{"formula": "orthorhombic N5Ta3", "case": "Ta-site Si (Si_Ta), occupying 8f with 6 N neighbours averaging 2.09 Å, pure elements as chemical-potential references", "xc": "DFT-HSE06", "remark": "a hybrid suits this metal reservoir poorly; not checked against measurements", "formation energy (E_F = E_g/2) [eV]": 3.07, "q minimizing the formation energy E_f(q) at E_F = E_g/2 above the VBM [e]": -1, "formation energy at the VBM for charge state +3 [eV]": -0.32, "formation energy at the VBM for charge state -1 [eV]": 4.20}
{"formula": "zinc-blende GeSi", "sg": "F-43m", "case": "Pt on Si's site, with the pure elements as reservoirs", "xc": "r2SCAN with HSE06 band edges", "remark": "not checked against measurements", "formation energy (E_F = E_g/2) [eV]": 0.73, "q minimizing the formation energy E_f(q) at E_F = E_g/2 above the VBM [e]": 0.00}
{"formula": "zinc-blende GaSb", "case": "Sb-site P (P_Sb), Δμ_i = 0 for all elements, relative to the elemental phases", "xc": "r2SCAN+rVV10 with HSE06 band edges", "remark": "an unsure finite-size correction; not checked against measurements", "formation energy (E_F = E_g/2) [eV]": -0.19, "q minimizing the formation energy E_f(q) at E_F = E_g/2 above the VBM [e]": 0.00}
{"formula": "argutite (GeO2)", "case": "interstitial As atom (As_i), Δμ_i = 0 for all elements, relative to the elemental phases", "xc": "DFT-HSE06", "remark": "a lower state may be missing; not checked against measurements", "formation energy (E_F = E_g/2) [eV]": 4.68, "q minimizing the formation energy E_f(q) at E_F = E_g/2 above the VBM [e]": 3, "formation energy at the VBM for charge state +3 [eV]": -1.03, "formation energy at the VBM for charge state +1 [eV]": 5.14}
{"formula": "GeSi3", "sg": "P-4m2", "case": "interstitial Fe atom (Fe_i), atomically ordered alloy, each species in equilibrium with its pure elemental phase", "xc": "rev-vdW-DF2 with HSE06 band edges", "remark": "a lower state may be missing; not checked against measurements", "formation energy (E_F = E_g/2) [eV]": 1.62, "q minimizing the formation energy E_f(q) at E_F = E_g/2 above the VBM [e]": 0.00}
{"formula": "alpha-N4Si3", "case": "interstitial Cr atom (Cr_i), Δμ_i = 0 for all elements, relative to the elemental phases", "xc": "r2SCAN with HSE06 band edges", "remark": "a lower state may be missing; not checked against measurements", "formation energy (E_F = E_g/2) [eV]": 2.73, "q minimizing the formation energy E_f(q) at E_F = E_g/2 above the VBM [e]": 1}
{"formula": "α-Al2O3", "case": "O-site Br (Br_O), Δμ_i = 0 for all elements, relative to the elemental phases", "xc": "r2SCAN with HSE06 band edges", "remark": "not checked against measurements", "formation energy (E_F = E_g/2) [eV]": 9.15, "q minimizing the formation energy E_f(q) at E_F = E_g/2 above the VBM [e]": 1}
{"formula": "GaAl7N8", "sg": "Cm", "case": "P on Al's site, an ordered alloy, on the 4b site with 4 N neighbours at a mean 1.89 Å, with the pure elements as reservoirs", "xc": "rev-vdW-DF2 with HSE06 band edges", "remark": "not checked against measurements", "formation energy (E_F = E_g/2) [eV]": 3.23, "q minimizing the formation energy E_f(q) at E_F = E_g/2 above the VBM [e]": 2}
{"formula": "O3W", "sg": "P2_1/c", "case": "O-site H (H_O), Wyckoff site 4e with 2 W neighbors at an average distance of 1.91 Å, chemical potentials set to those of the pure elements", "xc": "DFT-HSE06", "remark": "a lower state may be missing; not checked against measurements", "formation energy (E_F = E_g/2) [eV]": 2.12, "q minimizing the formation energy E_f(q) at E_F = E_g/2 above the VBM [e]": 1, "formation energy at the VBM for charge state +1 [eV]": 0.56, "formation energy at the VBM for charge state 0 [eV]": 3.39}
{"formula": "HfO2", "sg": "Pca2_1", "case": "interstitial Ru atom (Ru_i), dopant-favourable growth limit, μ_Ru − μ_Ru(elemental) = 0 eV", "xc": "r2SCAN with HSE06 band edges", "remark": "a lower state may be missing; not checked against measurements", "formation energy (E_F = E_g/2) [eV]": 5.29}
{"formula": "CuAu-I AlAs2Ga", "case": "Ga-site Zr (Zr_Ga), atomically ordered alloy, each species in equilibrium with its pure elemental phase", "xc": "DFT-HSE06", "remark": "a hybrid suits this metal reservoir poorly; not checked against measurements", "formation energy (E_F = E_g/2) [eV]": 0.59, "q minimizing the formation energy E_f(q) at E_F = E_g/2 above the VBM [e]": 1, "formation energy at the VBM for charge state +1 [eV]": -0.34, "formation energy at the VBM for charge state 0 [eV]": 0.87}
{"formula": "γ-InSe", "case": "Se-site O (O_Se), Wyckoff site 3a, coordination number 3 with In ligands, mean distance 2.65 Å, each chemical potential equal to the energy per atom of the pure element", "xc": "r2SCAN+rVV10 with HSE06 band edges", "remark": "not checked against measurements", "formation energy (E_F = E_g/2) [eV]": -0.93, "q minimizing the formation energy E_f(q) at E_F = E_g/2 above the VBM [e]": 0.00}
{"formula": "AsGeSe", "sg": "Pnna", "case": "Se-site F (F_Se), Δμ_i = 0 for all elements, relative to the elemental phases", "xc": "r2SCAN+rVV10 with HSE06 band edges", "remark": "not checked against measurements", "formation energy (E_F = E_g/2) [eV]": -1.40, "q minimizing the formation energy E_f(q) at E_F = E_g/2 above the VBM [e]": 1}
{"formula": "cubic SeZn", "case": "Se-site Sn (Sn_Se), Δμ_i = 0 for all elements, relative to the elemental phases", "xc": "r2SCAN with HSE06 band edges", "remark": "not checked against measurements", "formation energy (E_F = E_g/2) [eV]": 4.12, "q minimizing the formation energy E_f(q) at E_F = E_g/2 above the VBM [e]": 0.00}
{"formula": "zinc-blende TeZn", "case": "interstitial Mo atom (Mo_i), Δμ_i = 0 for all elements, relative to the elemental phases", "xc": "rev-vdW-DF2 with HSE06 band edges", "remark": "a lower state may be missing; not checked against measurements", "formation energy (E_F = E_g/2) [eV]": 4.09, "q minimizing the formation energy E_f(q) at E_F = E_g/2 above the VBM [e]": 1}
{"formula": "tungstenite (S2W)", "sg": "P6_3/mmc", "case": "W-site Cu (Cu_W), Δμ_i = 0 for all elements, relative to the elemental phases", "xc": "DFT-HSE06", "remark": "a hybrid suits this metal reservoir poorly; not checked against measurements", "formation energy (E_F = E_g/2) [eV]": 5.85, "q minimizing the formation energy E_f(q) at E_F = E_g/2 above the VBM [e]": -1, "formation energy at the VBM for charge state 0 [eV]": 6.06, "formation energy at the VBM for charge state -1 [eV]": 6.65}